Hf4CN3 in Pm-3m / GGA-PBEsol (remark: doubtful: it includes the strain energy of another functional's geometry) / energy of mixing from HfC and HfN in the Fm-3m structure: -42.19 meV/atom